(101) surface of α-cristobalite SiO2 with a single-silanol density of 4.9 nm⁻², Cl atom (in Cl3H2MoN; bonded to Mo; one of 2 alike) of the adsorbed product of the step O-MoCl4* + NH3 → O-MoCl3(NH2)* + HCl (earlier: MoCl5 binds at O-H and loses Cl as HCl), θ = 0.61 nm⁻² by HSE06 ΔSCF on r2SCAN+rVV10 geometries (remark: its lab check passed, but had no case like this; the product may have lower forms) → Cl 2p3/2 XPS binding energy referred to the vacuum level of the surface before adsorption and calibrated to a single measured peak 205.17 eV